Computed values

With PBEsol (partly with r2SCAN force constants) + T-matrix and Boltzmann transport, we obtain for Br incorporated on the C sublattice in 4H-SiC (P63mc, no. 186) (4H polytype, hexagonal (h) C site, charge +3, no free-carrier scattering, 1e20 defects/cm³, averaged over directions) (remark: the same calculation in r2SCAN missed its lab check on dopants that give free carriers; the defect's scattering is probably a little low; from a small supercell, whose images affect the defect strongly) a lattice contribution to thermal conductivity at 300 K including boundary scattering with L_b = 20 nm of 23.4 W/(m·K), a lattice contribution to thermal conductivity at 300 K including boundary scattering with L_b = 100 nm of 46.4 W/(m·K) and a lattice contribution to thermal conductivity at 300 K including boundary scattering with L_b = 1000 nm of 75.4 W/(m·K).